Compound & Space group & System & Functional & Remark & Result \\
\hline
W2Sn3O9(-111) surface & P-1, No. 2 & - & r2SCAN & - & γ_surf 0.30 J/m^2 \\
V3HfO9 & Cmc21, No. 36 & - & r²SCAN+U & - & calculated energy gap 1.68 eV \\
IrRu7O16 & Immm, No. 71 & - & r²SCAN+DMFT at 600 K & with mostly assumed scattering & paramagnetic-state electron thermal conductivity at 600 K from dynamical mean-field theory 20.1 W m⁻¹ K⁻¹ \\
luzonite-type In0.25Ga0.75P & - & - & r2SCAN & - & formation energy -0.46 eV per atom \\
Mo2NaKO4 & C2/m, No. 12 & - & PBEsol+U, of the electrons alone, at long wavelengths & - & refractive index 2.080; birefringence 0.311 \\
Zr2Sc3 & Cmcm, No. 63 & - & r²SCAN+rVV10 & the magnetic order is undecided & total magnetic moment per atom 0.10 μB/atom \\
PbSe2 & I4/mcm & (112) surface & r²SCAN+rVV10 & - & γ_surf 0.39 J/m^2 \\
bismuth antimonide & R-3m, No. 166 & - & r²SCAN+rVV10, for the best-conducting or the mean polarisation & above a zero of ε1 at 0.14 eV that is too damped to count & lowest plasmon energy for the most conductive or the average polarisation 14.53 eV \\
Ir2AlO6 & Pbcn, No. 60 & - & r2SCAN & - & formation energy -1.46 eV per atom \\
AlLiSi2C3 & Cmc21, No. 36 & carriers: holes & PBEsol, with HSE06's band energies & - & mobility of holes along the most favourable axis, computed using full matrix elements 590 cm2/V·s; μ(m*_DOS/m0)^(3/2) for holes 270 cm2/V·s; momentum relaxation time τm for holes 84 fs; p-type Seebeck coefficient magnitude predicted by that model for 10¹⁸ carriers/cm³ 430 uV/K; acoustic-phonon contribution to the hole resistivity, to the nearest 5% 30 %; HSE06 valence-band density-of-states mass 1.00 m₀ \\
Zr6AlCaN8 & P3m1, No. 156 & - & r2SCAN & - & absolute reflectance anisotropy between polarizations at 800 nm 2 points \\
Al17Cu12 & I-43m, No. 217 & - & r2SCAN & - & average volume per atom 13.7 Å³ per atom \\